{"compound": "NpF4", "space_group": "I422", "method": "r²SCAN", "E(lowest non-FM order) − E(FM) [meV per magnetic atom]": 4}
{"compound": "U2TaC3", "space_group": "R-3m", "method": "r²SCAN", "E(lowest non-FM order) − E(FM) [meV per magnetic atom]": -11}
{"compound": "monoclinic KO₅ScV₃", "space_group": "#6", "method": "r2SCAN+U", "E(lowest non-FM order) − E(FM) [meV per magnetic atom]": -228}
{"compound": "triclinic F₆FeNi", "space_group": "#2", "method": "r2SCAN+U", "E(lowest non-FM order) − E(FM) [meV per magnetic atom]": -34}
{"compound": "tetragonal F₂IrO₂", "space_group": "#109", "method": "r²SCAN", "E(lowest non-FM order) − E(FM) [meV per magnetic atom]": -95}
{"compound": "cubic Co₂MnP", "space_group": "#225", "method": "r²SCAN", "E(lowest non-FM order) − E(FM) [meV per magnetic atom]": 225.8}
{"compound": "tetragonal F₁₂Li₃Mn₂Ni", "space_group": "#109", "method": "r2SCAN+U", "remark": "the magnetic order is undecided", "E(lowest non-FM order) − E(FM) [meV per magnetic atom]": -8}
{"compound": "monoclinic Co₂Mn₂OS₃", "space_group": "#5", "method": "r²SCAN", "E(lowest non-FM order) − E(FM) [meV per magnetic atom]": -260}
{"compound": "Sc3MnCo4", "space_group": "Im-3m", "method": "r²SCAN", "E(lowest non-FM order) − E(FM) [meV per magnetic atom]": 77}
{"compound": "Fe3O4", "space_group": "I41/amd", "method": "r2SCAN+U", "E(lowest non-FM order) − E(FM) [meV per magnetic atom]": -102}
{"compound": "rhombohedral Fe₅Li₃O₁₂", "space_group": "#146", "method": "r²SCAN", "remark": "the magnetic order is undecided", "E(lowest non-FM order) − E(FM) [meV per magnetic atom]": -43}
{"compound": "Ba2NiOsO6", "space_group": "Fm-3m", "method": "r²SCAN", "E(lowest non-FM order) − E(FM) [meV per magnetic atom]": 18}
{"compound": "orthorhombic CaCoGe", "space_group": "#62", "method": "r²SCAN", "E(lowest non-FM order) − E(FM) [meV per magnetic atom]": -83}
{"compound": "cubic AlEu₂O₆Si", "space_group": "#225", "method": "r²SCAN", "E(lowest non-FM order) − E(FM) [meV per magnetic atom]": 10}
{"compound": "orthorhombic CsFeO₂", "space_group": "#19", "method": "r2SCAN+U", "E(lowest non-FM order) − E(FM) [meV per magnetic atom]": -349}
{"compound": "tetragonal FeLiSe₂", "space_group": "#122", "method": "r2SCAN+rVV10", "E(lowest non-FM order) − E(FM) [meV per magnetic atom]": -456}
{"compound": "monoclinic Cr₅CsSe₈", "space_group": "#12", "method": "r²SCAN", "remark": "the magnetic order is undecided", "E(lowest non-FM order) − E(FM) [meV per magnetic atom]": 3}
{"compound": "monoclinic AsCuFeO₅", "space_group": "#15", "method": "r2SCAN+rVV10", "E(lowest non-FM order) − E(FM) [meV per magnetic atom]": -76}
{"compound": "triclinic BiIrLaO₆", "space_group": "#2", "method": "r²SCAN", "E(lowest non-FM order) − E(FM) [meV per magnetic atom]": -183}
{"compound": "Mn5P2Te2", "space_group": "P-3m1", "method": "r²SCAN", "E(lowest non-FM order) − E(FM) [meV per magnetic atom]": -298}
{"compound": "triclinic CrO₆V₄", "space_group": "#1", "method": "r2SCAN+U", "E(lowest non-FM order) − E(FM) [meV per magnetic atom]": -205}
{"compound": "NaMnF3", "space_group": "P1", "method": "r²SCAN", "remark": "the magnetic order is undecided", "E(lowest non-FM order) − E(FM) [meV per magnetic atom]": -12}
{"compound": "orthorhombic FeLi₂Te₂", "space_group": "#72", "method": "r2SCAN+rVV10", "E(lowest non-FM order) − E(FM) [meV per magnetic atom]": -54}
{"compound": "tetragonal GeRh₂V", "space_group": "#139", "method": "GGA-PBE", "E(lowest non-FM order) − E(FM) [meV per magnetic atom]": 11}